DFT results

Compound	Symmetry	Method	Energy spacing of the two uppermost valence bands [eV]
Cr2PbRb2O8	R-3m	DFT-r2SCAN	0.34
BaSrCdSbP	Cmc21	r2SCAN+rVV10	0.22
TiMgAg2Se4	I-4	r2SCAN+rVV10	0.46
NaMg3H2P3O12	C2/c	DFT-r2SCAN	0.00
SrCF	C2/m	DFT-r2SCAN	0.61
Ca2H3B5O11	C2	DFT-r2SCAN	0.15
Ti11Ba2O24	P1	DFT-r2SCAN	0.05
Li2CsBr3	Pbcn	r2SCAN+rVV10	0.00
ZrCs2Br4Cl2	C2/m	r2SCAN+rVV10	0.09
CdNdCsTe3	Cmcm	r2SCAN+rVV10	0.06
CHO	P-1	r2SCAN+rVV10	0.15
AlCl5	Cm	r2SCAN+rVV10	0.96
Na2Si3O7	C2/c	DFT-r2SCAN	0.00
calcium dialuminate	C2/c	DFT-r2SCAN	0.47
Na3PmEr2S6	C2/m	DFT-r2SCAN	0.00
neodymium oxycarbonate	Cmcm	DFT-r2SCAN	0.05
TiNaKS3	Cmcm	r2SCAN+rVV10	0.09
Zr3HfSe8	R-3m	r2SCAN+rVV10	0.00
VCuCs2Se4	Fddd	r2SCAN+rVV10	0.00
CuLi2H3	C2/c	DFT-r2SCAN	0.34
antimonselite (antimony triselenide)	-	r2SCAN+rVV10	0.00
TlAuTc2O8	C2/m	r2SCAN+rVV10	1.40
U3SrBa2N8	R3m	DFT-r2SCAN	0.31
PbCa2GeCl8	P2/m	r2SCAN+rVV10	0.35
AlLiNa2Sb2	Ibam	r2SCAN+rVV10	0.00
LiCePO	P4/nmm	DFT-r2SCAN	0.00
C15H12N4O4S	P-1	r2SCAN+rVV10	0.01
C9H12N2O4	Cc	r2SCAN+rVV10	0.00
Na2Cd2O3	P21/c	DFT-r2SCAN	0.37
LuNb3P6O24	R3	DFT-r2SCAN	0.00
AlBiO3	P4mm	DFT-r2SCAN	1.53
La2GeAt2	P-3m1	r2SCAN+rVV10	0.00